Computed values

crystal	space group	functional	volume per atom [Å3/atom]
WNb2Al9	Fmmm	WC	15.4
Ga2TeSSe	Cc	PBEsol+D3(BJ)	26.5